At the r2SCAN level, ZrGe (Pnma) shows a volume per atom of 18.8 Å³ per atom.
At the r2SCAN level, the Hg$_{In}$ defect (site 1 of 2) in tetragonal PtPd$_{12}$In$_3$ (P4/mmm) (on 1 of 6 sublattice sites) shows a ΔE$_{sub}$ of 1.33 eV.
According to PBEsol, the V$_{Si}^{0}$ defect in tetragonal NpNi$_2$Si$_2$ (I4/mmm) (40-atom supercell) has a mean radial displacement of the defect's first coordination shell (positive outward) of -0.070 Å and a largest host-atom relaxation distance of 0.111 Å.
According to r2SCAN, the Ga$_{In}$ defect in tetragonal Sc$_2$InAlC (P4/mmm) (on 1 of 6 sublattice sites) has a ΔE$_{sub}$ of -0.17 eV.
According to HSE06, a neutral Ce vacancy in Sr2CeIrO6 (P21/c) (40-atom cell) (remark: doubtful: differences from other cells or methods may come from unequal k-meshes, smearings or other settings) has a largest atomic spin magnetic moment of 0.864 μB.
According to r²SCAN+SOC, tetragonal Pt$_8$Ge (I4/mmm) (remark: doubtful: it includes the strain energy of another functional's geometry) has a formation energy of -0.06 eV per atom.
According to PBEsol, the (100) surface plane of tetragonal LaTi$_2$Ga$_4$ (I4/mmm) (10.3 Å thick) has a surface energy per unit area of 1.52 J/m2.
At the BEEF-vdW level, the V$_{La}^{0}$ defect (site 1 of 2) in monoclinic La$_3$Pt$_4$Ge$_2$ (C2/m) (relative to the pure elements, supercell of 27 atoms) (remark: doubtful: it includes the strain energy of another functional's geometry) shows an E$_{form}$ of 3.98 eV.
At the HSE06 level, the Sb$_{Se}$ defect (site 3 of 3) in monoclinic Pb$_8$S$_5$Se$_3$ (Cm) (16.7% Sb substitution) shows a calculated widest gap in the density of states around E$_F$ of 0.509 eV and a calculated energy gap between occupied and unoccupied states of 0.000 eV.
According to BEEF-vdW, tetragonal Sr$_2$Zn$_4$InAl$_3$ (P$\bar{4}$m2) has a mean density of states in a window of roughly ±0.4 eV centred on E$_F$ of 0.385 states/eV per atom.
According to r2SCAN, S substituting for Se in Ni5InSe (P4/mmm) (1 in 4) has a ΔE$_{sub}$ of -0.66 eV.
According to M11, BeCd2Zn5Te8 (R3m) has a calculated widest gap in the density of states around E$_F$ of 6.526 eV and a calculated energy gap between occupied and unoccupied states of 6.526 eV.
According to HSE06, triclinic Sc$_4$V$_3$FeO$_{12}$ (P$\bar{1}$) has a net spin moment of 0.55 Bohr magnetons per atom.
According to r2SCAN, the V$_{Au}^{0}$ defect (site 2 of 2) in monoclinic Sr$_2$Au$_6$AgZn (C2/m) (30-atom supercell) has a mean density of states in a window of roughly ±0.4 eV centred on E$_F$ of 0.352 states/eV per atom.
According to r²SCAN+D3(BJ), the Te$_{Se}$ defect (site 7 of 7) in trigonal Sn$_3$GeSSe$_7$ (P3m1) (on 1 of 28 sublattice sites) has a unit-cell parameter a of 3.762 Å, a unit-cell parameter c of 24.72 Å, a mean dopant–neighbour distance over the 3 closest atoms of 2.860 Å and a relative variation of the volume per atom of 0.884 %.
According to PET-OMat-S (machine-learned potential), monoclinic AgMnO$_2$ (C2/m) (remark: not the ground state) has a volume per atom of 13.2 Å³ per atom.
At the OFR2 level, the Pb$_{Ga}$ defect (site 2 of 2) in monoclinic CaGa$_4$O$_7$ (C2/c) (on 1 of 8 sublattice sites) shows a total spin moment m$_s$ of the cell of 0.944 μB and a largest atomic spin magnetic moment of 0.186 μB.
According to PBEsol, the (100) surface plane of tetragonal SrMnNiAs$_2$ (I$\bar{4}$m2) (4.0 Å thick) has an electron work function of 4.35 eV.
According to vdW-DF, the (010) surface plane of orthorhombic Ca$_6$Zn$_5$Ga (Cmmm) (7.6 Å thick) has an electron work function of 2.05 eV.
At the r2SCAN level, monoclinic Y$_4$Ni$_3$PdSi$_2$ (Cm) shows a calculated density of 6.279 g/cm3, a mean distance to the closest neighbouring atom of 2.595 Å, a unit-cell parameter a of 6.683 Å, a b-axis lattice constant of 8.487 Å, a unit-cell parameter c of 6.686 Å and a β (conventional cell) of 104.4 °.
According to HISS+SOC, the (100) surface of RbNaZnS2 (C2/c) (10.1 Å film) has an ionisation energy of 5.83 eV.
At the HSE06 level, the (010) surface of CaScNi2Al4 (Amm2) (8.0 Å film) shows an electron work function of 4.02 eV.
According to rev-vdW-DF2, a 2D sheet of orthorhombic tantalum diselenide (Cmce) (1-layer-thick film) has a mean density of states in a window of roughly ±0.2 eV centred on E$_F$ of 0.856 states/eV per atom.
At the SevenNet-l3i5 (machine-learned potential) level, the (110) surface plane of tetragonal Y$_3$Ag$_2$In (P4/mmm) (5.1 Å thick) shows a surface energy per unit area of 0.66 J/m2.
At the HSE12s+SOC level, monoclinic LaCoC (P2$_1$/c) (remark: doubtful) shows a calculated minimum direct band gap of 0.479 eV.
At the HSE06 level, a neutral Ta vacancy in TaIr2Ga (P4/mmm) (32-atom cell, from the pure elements) (remark: doubtful: it includes the strain energy of another functional's geometry) shows an E$_{form}$ of 3.38 eV.
According to BEEF-vdW, the (100) surface of LaZn3Si (I4mm) (8.3 Å film) (remark: doubtful: it includes the strain energy of another functional's geometry) has a surface energy per unit area of 1.14 J/m2.
According to r2SCAN, the V$_{Mo}^{0}$ defect in hexagonal W$_3$MoC$_4$ (P$\bar{6}$m2) (relative to the pure elements, supercell of 32 atoms) has an E$_{form}$ of 6.10 eV.
According to WC, the (10$\bar{1}$0) surface plane of hexagonal MgFe$_2$ (P6$_3$/mmc) (4.1 Å thick) has an electron work function of 3.51 eV.
At the SevenNet-l3i5 (machine-learned potential) level, the (110) surface plane of tetragonal V$_8$Ir (I4/mmm) (18.8 Å thick) shows a surface energy per unit area of 2.39 J/m2.
At the HSEsol+SOC level, orthorhombic Sc$_5$Bi (Cmmm) shows a mean density of states in a window of roughly ±0.2 eV centred on E$_F$ of 1.069 states/eV per atom.
At the LDA level, monoclinic Cd$_4$S$_3$Te (Cm) shows a volume per atom of 26.5 Å³ per atom.